| Crystal | Symmetry | Method | Remark | Result |
|---|---|---|---|---|
| Pt2Ni2Cu3Ru | Fmmm | DFT (r2SCAN) | - | average distance from Ru to its 12 nearest neighbors 2.608 Å |
| FeRuRh10 | C2/m | DFT (r2SCAN) | not the ground state | average distance from Ru to its 12 nearest neighbors 2.669 Å; average distance from Fe to its 12 nearest neighbors 2.670 Å |